crystal & symmetry & case & functional & remark & substitution energy E$_{sub}$ [eV] \\
\hline
Si$_{7}$Sn & P-43m, no. 215 & indium at the silicon position ($\mathrm{In_{Si}}$) (next to 4 Si), substitution level 1/28 & r2SCAN & doubtful & 0.80 \\
Be$_{3}$Cd$_{2}$S$_{4}$Te & Cm, no. 8 & chlorine at the sulfur position ($\mathrm{Cl_{S}}$) (site 1 of 4), substitution level 1/12 & MACE-MPA-0 (machine-learned potential) & - & 0.59 \\
C$_{7}$Ge & P-43m, no. 215 & calcium at the germanium position ($\mathrm{Ca_{Ge}}$), substitution level 1/8 & LDA & - & 8.35 \\
yttrium(III) nitride & P6$_{3}$/mmc, no. 194 & oxygen at the nitrogen position ($\mathrm{O_{N}}$), substitution level 1/24 & r²SCAN+rVV10 & doubtful: it includes the strain energy of another functional's geometry & -2.86 \\